Calculated properties

4H-SiC, C-F pair (Cᵢ–Fᵢ), 4H polytype, charge -3, atom: C with 1 C at 1.49 Å and 4 Si at 1.71 to 2.18 Å, part of the defect / PBEsol ΔSCF on r2SCAN geometries (remark: such values missed their lab check) / C 1s core-level binding energy shift relative to the average over C sites in the perfect crystal -2.83 eV